With r2SCAN+rVV10 shifted to the HSE06 gap, we obtain for Ag1 Ba1 La1 S3 [Cmcm, no. 63] a refractive index for 589 nm light polarised parallel to the a-axis of 2.59, a RI at 589 nm (along b) of 2.51 and a nc(589 nm) of 2.54.
With r2SCAN, we obtain for Ag1 Cu4 Hf1 [F-43m, no. 216] an average volume per atom of 13.7 Å³/atom.
With r2SCAN+U, we obtain for BaCo2Sn4O11 [C2/c] a number of electrons in occupied 5p states per Ba atom of 5.9, an occupied Ba 5p band center relative to the valence band maximum of -11.33 eV, a number of electrons in occupied 3d states per Co atom of 7.2, an occupied Co 3d band center relative to the valence band maximum of -2.39 eV, a number of electrons in occupied 5s states per Sn atom of 0.6 and an occupied Sn 5s band center relative to the valence band maximum of -7.18 eV.
Calculations on Al3 Ti2 [P4/m, no. 83] with r2SCAN yield an average volume per atom of 15.9 Å³/atom.
Calculations on Ni1 Pt1 Te2 [R3m, no. 160] with r2SCAN+rVV10 yield an average Bader charge of Ni of 0.12 e, an average Bader charge of Pt of -0.53 e and an average Bader charge of Te of 0.21 e.
With r2SCAN, we obtain for the Mössbauer hyperfine parameters of 99Ru in Ru2 Ti1 V1 [Fm-3m, no. 225] a Ru Mössbauer shift δ (w.r.t. Ru metal) of 0.05 mm/s, a signed quadrupole coupling constant (QCC) of Ru of 0.07 mm/s, a Vzz(Ru) of 0.86 ×10²¹ V/m² and an EFG asymmetry (Ru) of 0.00.
With r2SCAN, we obtain for PrGeSi [Imma] a rigidity modulus of 20.5 GPa, a Young's modulus (Y) of 56.4 GPa, a Poisson's coefficient ν of 0.38, a crystallographic density Dx of 6.00 g/cm3, a bulk modulus of 75.6 GPa and an AU of 2.0.
With r2SCAN, we obtain for Au1 Y3 [Cmcm, no. 63] a mean Bader atomic volume of yttrium of 25.2 Å³ and a mean Bader atomic volume of gold of 40.0 Å³.